Computed values

single Ru adatom on Mo-substituted Ta(110) (Mo in 1/4 of the top layer) by PBEsol (remark: not checked against measurements; the added element's arrangement is assumed) → lowest hopping diffusion barrier 0.854 eV